Simulation summary

aqueous oxidation of the Si-Si bond of SiH(OH)-SiH2 in the ring SiH(OH)(SiH2)3 (a cluster model of amorphous silicon) by H2O2, 3 additional explicit water molecules, 1 M etchant, stepwise oxidation; ωB97M-V/SMD//B3LYP-D4 (remark: this method missed its lab check); G(reactant complex) − G(separated reactants) at 25 °C 25.4 kJ mol⁻¹; ΔG(INT) vs. separated reactants (adduct, 25 °C) 62.6 kJ mol⁻¹; G$_{rel}$ of TS2 (Si–O formation, Si–Si and O–O scission, 4 × H transfer, 25 °C, zero at isolated reactants) 79.8 kJ mol⁻¹; Gibbs free energy change from the separated reactants to the product complex at 25 °C -536.3 kJ mol⁻¹
amorphous InGaZnO$_{4}$ with a low mass density of 5.24 g cm⁻³, O atom (neighbours Zn at 1.95 Å (which has 4 O), Zn at 1.95 Å (4 O), In at 2.14 Å (6 O), In at 2.29 Å (4 O); 3.68 Å from the defect) at an O vacancy holding one H (charge -1; as H on metal; the missing O was bonded to 2 In and 1 Zn; nearest metals In at 1.5 Å, In at 1.8 Å, Zn at 2.1 Å, Ga at 3.3 Å and Zn at 3.5 Å); HSE06 ΔSCF on r²SCAN geometries (remark: not checked against measurements; a learned potential made the glass; it may ionize in a larger cell; metals trap two of the electrons, and in HSE06 such forms are almost never as stable as charge +1; without the cell's charged background, about 0.2 eV higher per unit of positive charge); O 1s chemical shift in binding energy, referenced to the average of all O sites in the defect-free film -0.01 eV
the third transition state in the aqueous cleavage of the Ge-Si bond of Ge(SiH3)(OH)2-SiH3 (a cluster model of SiGe) by HF2⁻, 6 further explicit waters, etchant at 1 mol/L, associative path; at this point: 2 H transfers; ωB97M-V/SMD//B3LYP-D4; IAO charge on the central Ge atom 1.35 e; IAO charge on the leaving Si -0.26 e
zinc-blende GaP [F-43m], Si on Ga's site next to Si on Ga's site, charge +1, C2v symmetry, local vibrational mode: the 2nd highest of 6, shared by the defect's Si and Si; DFT (r2SCAN) (remark: a nearby empty level may soften the modes too much); vibrational isotope shift Δν in the harmonic approximation with both Si atoms of the complex changed from ²⁸Si to ³⁰Si -8.0 cm^-1
manganese at the coincidence-lattice interface of iridium (111) with the nitrogen-terminated (0001) face of WC-type TaN, interfacial solute density of one atom per 1.02 nm², 16:13 surface cells in coincidence at 13.9°, TaN side strained by 2.7% and 2.7%; DFT (PBEsol) (remark: not checked against measurements; an idealized interface, with no sites tried inside the TaN); min E$_{seg}$ vs. substitutional solute in bulk Ir (E$_{seg}$ < 0: segregation favored) -0.86 eV
a 4-atom Sb cluster on bare Si(100), with buckled dimers (p(2×2)), unreacted with the surface; HSE06+D3(BJ)//r²SCAN+rVV10 (remark: the same calculation in r2SCAN+rVV10 missed its lab check); ΔE(upright or heaped − flat-lying) 0.65 eV
c-[C(CHCH$_{2}$)CCHCHCH] adsorbed on NiAl(100) with Al termination; rev-vdW-DF2; net adsorbate charge (Bader partitioning of the electron density) -2.86 e; ΔΦ (after minus before adsorption) at one adsorbate per 1.0 nm² -0.18 eV; upper end of the adsorbate's harmonic vibrational spectrum 3113 cm^-1
4H-SiC, (Ti$_{Si}$–H$_{i}$) defect complex, quasi-cubic Si site, spin moment 0 μB in charge state +1 and 1 μB in charge state 0; DFT (r2SCAN) (remark: one charge is never the lowest (negative U); one vibration describes it poorly; the carrier changes its orbital on the way; from an extrapolated curve; such barriers missed their lab check, and real ones can be far lower); classical barrier for electron capture at charge state +1 (configuration-coordinate diagram) 0.08 eV